{"formula": "Cs6OCl4", "sg": "R-3c, rhombohedral", "xc": "r2SCAN+rVV10", "E_f [eV per atom]": -2.03}
{"formula": "RbC2O2", "sg": "C2/m, monoclinic", "xc": "r²SCAN", "E_f [eV per atom]": -1.11}